First-principles data

rev-vdW-DF2//r²SCAN+rVV10 predicts that the reaction Al* + 3 F* + 2 NMe3(g) → Al vacancy + AlF3(NMe3)2(g) at a top Al atom (originally bonded to 5 F) on α-AlF₃(011̄2) at the pentacoordinated surface site (surface area of 1.92 nm² per cell) (remark: not checked against measurements) has an overall reaction energy per atom removed of 1.95 eV.